Computed values

Within DFT (r2SCAN), a Zn atom (bonded to 4 O; 2.69 Å from the defect) at interstitial H (charge -1; as a hydroxyl; nearest metals Zn at 2.4 Å, Zn at 2.5 Å, Ga at 2.6 Å, Ga at 2.7 Å and Zn at 2.7 Å) in amorphous gallium-zinc oxide (1:1 Ga:Zn) (remark: such values missed their lab check; a learned potential made the glass; metals trap two of the electrons; includes a lasting rearrangement of the glass; the sign means little, as η is near 1) is found to have a ⁶⁷Zn quadrupole coupling constant (C_Q) of 20.0 MHz and a ηQ of 0.90. Within HSE06 on r2SCAN geometries, a Zn atom (bonded to 3 O and 1 H; to 4 O without the defect; 1.58 Å from the defect) at an O vacancy holding one H (charge -1; as H on metal; the missing O was bonded to 4 Zn; nearest metals Zn at 1.6 Å, Zn at 1.8 Å, Zn at 1.8 Å, Zn at 2.3 Å and Zn at 3.1 Å) in a-InGaZnO (In:Ga:Zn = 1:3:6) (remark: such values missed their lab check; a learned potential made the glass; metals trap two of the electrons, and in HSE06 such forms are almost never as stable as charge +1; the sign means little, as η is near 1) is found to have a ⁶⁷Zn quadrupole coupling constant (C_Q) of -9.9 MHz. Within LAK on r2SCAN geometries, a Zn atom (bonded to 4 O; 3.42 Å from the defect) at an O vacancy (charge +2; the missing O was bonded to 2 Ga and 1 Zn; nearest metals Ga at 2.1 Å, Zn at 2.6 Å, Zn at 3.0 Å, Ga at 3.3 Å and Zn at 3.4 Å) in amorphous gallium-zinc oxide (1:5 Ga:Zn) (remark: such values missed their lab check; a learned potential made the glass; the sign means little, as η is near 1) is found to have a ⁶⁷Zn quadrupole coupling constant (C_Q) of -10.3 MHz. Within LAK on r2SCAN geometries, a Zn atom (bonded to 4 O; 3.23 Å from the defect) at an O vacancy holding one H (charge -1; as H on metal; the missing O was bonded to 2 In and 1 Zn; nearest metals In at 1.7 Å, Zn at 1.8 Å, In at 2.6 Å, Zn at 2.8 Å and In at 3.0 Å) in amorphous indium-zinc oxide (1:5 In:Zn) (remark: such values missed their lab check; a learned potential made the glass; it may ionize in a larger cell; metals trap two of the electrons, and in HSE06 such forms are almost never as stable as charge +1) is found to have a ⁶⁷Zn quadrupole coupling constant (C_Q) of -22.1 MHz. Within LAK on r2SCAN geometries, a Zn atom (bonded to 4 O; 3.55 Å from the defect) at an O vacancy holding one H (charge +1; as H on metal; the missing O was bonded to 1 Ga and 2 Zn; nearest metals Ga at 1.7 Å, Zn at 2.0 Å, Zn at 2.1 Å, Ga at 3.0 Å and Zn at 3.4 Å) in amorphous Ga-Zn oxide (Ga:Zn = 1:2) (remark: such values missed their lab check; a learned potential made the glass) is found to have a ⁶⁷Zn quadrupole coupling constant (C_Q) of 19.6 MHz. Within HSE06 on r2SCAN geometries, a Zn atom (bonded to 4 O at 1.93 to 2.09 Å) (the higher in coupling of 2 such) in amorphous indium-zinc oxide (1:2 In:Zn) (defect-free, quenched sample 4) (remark: such values missed their lab check; a learned potential made the glass) is found to have a ⁶⁷Zn quadrupole coupling constant (C_Q) of 24.7 MHz. Within LAK on r2SCAN geometries, a Zn atom (bonded to 4 O; 2.97 Å from the defect) at an O vacancy holding one H (charge -1; as H on metal; the missing O was bonded to 2 In and 2 Zn; nearest metals Zn at 2.1 Å, In at 2.2 Å, In at 2.3 Å, Zn at 2.8 Å and Zn at 3.0 Å) in amorphous indium-zinc oxide (1:3 In:Zn) (remark: such values missed their lab check; a learned potential made the glass; it may ionize in a larger cell; metals trap two of the electrons, and in HSE06 such forms are almost never as stable as charge +1) is found to have a ⁶⁷Zn quadrupole coupling constant (C_Q) of -19.9 MHz. A Zn atom (bonded to 3 O; to 4 O without the defect; 1.70 Å from the defect) at an O vacancy holding one H (charge -1; as H on metal; the missing O was bonded to 1 In and 2 Zn; nearest metals Zn at 1.7 Å, In at 1.9 Å, Zn at 2.0 Å, Zn at 3.1 Å and Zn at 3.4 Å) in amorphous indium-zinc oxide (1:1 In:Zn) was studied in DFT (r2SCAN) (remark: such values missed their lab check; a learned potential made the glass; it may ionize in a larger cell; metals trap two of the electrons, and in HSE06 such forms are almost never as stable as charge +1), where its ⁶⁷Zn quadrupole coupling constant (C_Q) equals 19.7 MHz and its ηQ equals 0.65. A Zn atom (bonded to 5 O; to 4 O without the defect; 1.85 Å from the defect) at an O vacancy (charge +2; the missing O was bonded to 2 In and 2 Zn; nearest metals Zn at 1.8 Å, In at 2.3 Å, In at 2.3 Å, Zn at 2.8 Å and Ga at 3.3 Å) in amorphous In-Ga-Zn oxide (In:Ga:Zn = 1:1:2) was studied in LAK on r2SCAN geometries (remark: such values missed their lab check; a learned potential made the glass), where its ⁶⁷Zn quadrupole coupling constant (C_Q) equals -17.9 MHz. Within LAK on r2SCAN geometries, a Zn atom (bonded to 4 O; 3.76 Å from the defect) at an O vacancy with one H 2.5 Å away (charge -1; as H on metal; the missing O was bonded to 4 In; the metals nearest to the vacant site are In at 1.6 Å, In at 1.9 Å, In at 2.4 Å, In at 2.6 Å and Zn at 3.6 Å) in amorphous In-Zn oxide (In:Zn = 2:1) (remark: such values missed their lab check; a learned potential made the glass; it may ionize in a larger cell; metals trap two of the electrons, and in HSE06 such forms are almost never as stable as charge +1) is found to have a ⁶⁷Zn quadrupole coupling constant (C_Q) of 24.9 MHz. Within HSE06 on r2SCAN geometries, a Zn atom (bonded to 4 O at 1.94 to 2.01 Å) in a-InGaZnO (In:Ga:Zn = 1:4:1) (defect-free, quenched sample 8) (remark: such values missed their lab check; a learned potential made the glass) is found to have a ⁶⁷Zn quadrupole coupling constant (C_Q) of 14.7 MHz. A Zn atom (bonded to 4 O; 2.93 Å from the defect) at an O vacancy holding one H (charge +1; as H on metal; the missing O was bonded to 3 Ga; nearest metals Ga at 1.7 Å, Ga at 2.1 Å, Ga at 3.0 Å, Ga at 3.0 Å and Zn at 3.1 Å) in amorphous gallium-zinc oxide (2:1 Ga:Zn) was studied in HSE06 on r2SCAN geometries (remark: such values missed their lab check; a learned potential made the glass), where its ⁶⁷Zn quadrupole coupling constant (C_Q) equals -34.2 MHz. Within HSE06 on r2SCAN geometries, a Zn atom (bonded to 4 O; 3.67 Å from the defect) at an O vacancy (charge 0; the missing O was bonded to 1 In, 1 Ga and 2 Zn; nearest metals Zn at 1.6 Å, Zn at 1.6 Å, In at 2.0 Å, Ga at 2.3 Å and Zn at 3.3 Å) in amorphous In-Ga-Zn oxide (In:Ga:Zn = 2:1:3) (remark: such values missed their lab check; a learned potential made the glass) is found to have a ⁶⁷Zn quadrupole coupling constant (C_Q) of 20.4 MHz. A Zn atom (bonded to 5 O; 3.84 Å from the defect) at two interstitial H from a split H2 (charge 0; as one H on metal and a hydroxyl; the metals nearest to either H are Zn at 1.6 Å, Ga at 2.4 Å, Zn at 2.5 Å, Ga at 2.6 Å and Zn at 2.7 Å) in low-density a-InGaZnO4 model with ρ = 5.53 g·cm⁻³ was studied in LAK on r2SCAN geometries (remark: such values missed their lab check; a learned potential made the glass), where its ⁶⁷Zn quadrupole coupling constant (C_Q) equals -20.9 MHz. A Zn atom (bonded to 4 O; 2.75 Å from the defect) at an O vacancy with one H 3.5 Å away (charge -1; as H on metal; the missing O was bonded to 1 In and 2 Ga; the metals nearest to the vacant site are In at 1.5 Å, Ga at 1.7 Å, In at 2.6 Å, Ga at 2.9 Å and Ga at 3.2 Å) in a-InGaZnO (In:Ga:Zn = 1:2:1) was studied in HSE06 on r2SCAN geometries (remark: such values missed their lab check; a learned potential made the glass; metals trap two of the electrons, and in HSE06 such forms are almost never as stable as charge +1), where its ⁶⁷Zn quadrupole coupling constant (C_Q) equals 24.6 MHz. A Zn atom (neighbours O at 1.88, 2.08 and 2.11 Å; H at 1.63 Å; nearest metal Ga at 2.66 Å; 1.35 Å from the defect) at an O vacancy holding one H (charge -1; as H on metal; the missing O was bonded to 2 Ga and 2 Zn; nearest metals Zn at 1.3 Å, Ga at 1.9 Å, Ga at 2.4 Å, Zn at 2.5 Å and Zn at 2.9 Å) in a-InGaZnO (In:Ga:Zn = 1:1:4) was studied in HSE06 on r2SCAN geometries (remark: such values missed their lab check; a learned potential made the glass; metals trap two of the electrons, and in HSE06 such forms are almost never as stable as charge +1), where its ⁶⁷Zn quadrupole coupling constant (C_Q) equals -34.9 MHz and its ηQ equals 0.33.